Simulation summary

With r²SCAN, we obtain for the (0001) surface of Mg2V2Rh5Al [R-3m] a γ_surf of 1.43 J m⁻².
Calculations on the (100) surface plane of alpha-tellurium dioxide with r²SCAN+rVV10 yield a γ_surf of 0.65 J m⁻².
Calculations on the (001) surface plane of Nb2CuBr2F12 [P-1] with r²SCAN+rVV10 yield a γ_surf of 0.08 J m⁻².
With r²SCAN+rVV10, we obtain for the (211) surface plane of BeCu3Te4 [I-42m] a γ_surf of 0.56 J m⁻².
With r²SCAN, we obtain for the (111) surface of Ni2Pd6H [Fm-3m] a γ_surf of 1.38 J m⁻².
Calculations on the (112) surface of chalcopyrite ZnSnN2 [I-42d] with r²SCAN+rVV10 (remark: may be polar) yield a γ_surf of 2.20 J m⁻².
With r²SCAN, we obtain for the (0001) surface of Nb4Tc2O17 [P321] a γ_surf of 0.08 J m⁻².
Calculations on the (12-32) surface of K2Hg3Sn2 [R-3m] with r²SCAN+rVV10 yield a γ_surf of 0.29 J m⁻².
With r²SCAN, we obtain for the (131) surface plane of Cs4CNBr3 [Aem2] a γ_surf of 0.16 J m⁻².
Calculations on the (111) surface of Sr3Fe4O9 [Im-3] with r²SCAN+U yield a γ_surf of 1.03 J m⁻².
With r²SCAN+rVV10, we obtain for the (21-31) surface of V3Tc3MnRu [R-3m] a γ_surf of 3.47 J m⁻².
With r²SCAN, we obtain for the (10-12) surface plane of CoTaAs2 [P63/mmc] (treated as non-magnetic) a γ_surf of 1.65 J m⁻².
With r²SCAN+rVV10, we obtain for the (0001) surface of KSbO3 [R-3] a γ_surf of 0.38 J m⁻².
Calculations on the (001) surface of Co3Ni4Pt [P4/mmm] with r²SCAN yield a γ_surf of 2.25 J m⁻².
Calculations on the (111) surface plane of VTiNd2O6 [C2/m] with r²SCAN yield a γ_surf of 1.29 J m⁻².
With r²SCAN, we obtain for the (20-23) surface plane of Be3CaO4 [P-62c] a γ_surf of 1.13 J m⁻².
With r²SCAN, we obtain for the (10-13) surface of VCrAl [P-3m1] a γ_surf of 2.36 J m⁻².
With r²SCAN, we obtain for the (111) surface of VPt3 [Pm-3m] a γ_surf of 1.93 J m⁻².
With r²SCAN, we obtain for the (112) surface plane of AlFe5B2 [I4/mcm] a γ_surf of 2.28 J m⁻².
Calculations on the (111) surface plane of SbO2 (antimony tetroxide) [Pna21] with r²SCAN yield a γ_surf of 1.03 J m⁻².
Calculations on the (11-22) surface plane of Ru2B3 [P63/mmc] with r²SCAN yield a γ_surf of 2.97 J m⁻².
Calculations on the (10-10) surface plane of Zn5Ru4Sc3 [P-3m1] with r²SCAN yield a γ_surf of 1.63 J m⁻².
Calculations on the (20-21) surface of FeCoAl3 [P3m1] with r²SCAN yield a γ_surf of 1.83 J m⁻².
With r²SCAN, we obtain for the (0001) surface plane of Co2Si3 [P-3m1] (treated as non-magnetic) a γ_surf of 1.66 J m⁻².